DFT results

We ran PET-MAD-S 1.6 (machine-learned potential) on Zr2MoPd in P4/mmm (on the lattice of Ti2MoPd) and found that its softest optical mode frequency at q = 0 (negative if unstable) is 139.7 cm⁻¹.